{"compound": "TlHBr2", "space_group": "I4/mcm", "method": "HISS", "computed band gap [eV]": 3.70}
{"compound": "TaNb2Mo3", "space_group": "Cmm2", "system": "vanadium at the tantalum position, site fraction 1/4", "method": "r2SCAN meta-GGA", "ΔE_sub [eV]": 0.10}